When SnCdMg2O4 (space group Pm) (2 GPa) is calculated with rev-vdW-DF2, the longest Sn–neighbour distance in the first coordination sphere is 2.524 Å and the (V − V_0)/V_0 is -1.949 %.
We ran MACE-MPA-0 (machine-learned potential) on TaGe2Sb (space group R3m) (remark: doubtful: it relaxed to a cell whose proportions differ from the given one's by over 8%) and found that its E_form is 0.15 eV per atom.
We ran r2SCAN on VCdO3 (space group Cmmm) and found that its E_form is -1.79 eV per atom.
We ran PET-OMat-S (machine-learned potential) on MnHfSr2O6 (space group P4/mmm) (remark: not the ground state; without LO-TO splitting) and found that its highest optical phonon frequency at Γ is 700 cm-1.
We ran PET-OMat-S (machine-learned potential) on Ni2Ge3 (space group P-3m1) and found that its cell volume per atom is 15.0 Å³ per atom.
When a two-dimensional crystal of Sb2SeTe2 is calculated with PBEsol, the lattice constant a is 4.148 Å, the average nearest-neighbor distance is 2.930 Å and the z_max − z_min of the atomic positions is 7.213 Å.
We ran r2SCAN on SrAl2NbO6 (space group I-42m) and found that its E_form is -2.96 eV per atom.
We ran PET-OMAD-S+D3(BJ) (machine-learned potential) on Ga3AlN4 (space group P3m1) (-1.5% uniaxial strain along [0001]) and found that its cell volume per atom is 10.9 Å³ per atom.
When Ge2Ga2Te5 (space group P-3m1) is calculated with RPBE (remark: doubtful), the near-Fermi-level density of states (DOS, window half-width ≈ 0.2 eV) is 0.346 states/eV per atom.
We ran PBE on ZnSnN2 (space group P-6m2) and found that its near-Fermi-level density of states (DOS, window half-width ≈ 0.2 eV) is 0.271 states/eV per atom and its Fermi-surface average of v_F is 2.958 10⁵ m/s.
We ran PBEsol on Ga2AuLi (space group Fm-3m) and found that its cell volume per atom is 15.7 Å³ per atom.
When MgAl2 (space group Fd-3m) (+1.5% biaxial strain in the (001) plane, other dimensions held) is calculated with PBEsol (remark: without LO-TO splitting), the highest optical phonon frequency at Γ is 419 cm-1.
When ZnCuCs6Cl10 (space group I-42m) is calculated with PBEsol, the cell volume per atom is 33.1 Å³ per atom.
We ran PBE on Zn2CdMg3S6 (space group Pm) and found that its m_e* is 0.20 mₑ.
We ran PBEsol on cubic boron arsenide and found that its orientationally averaged effective hole mass (harmonic average) is 0.231 mₑ.
We ran PBEsol on B3 aluminum phosphide and found that its orientationally averaged effective hole mass (harmonic average) is 0.344 mₑ.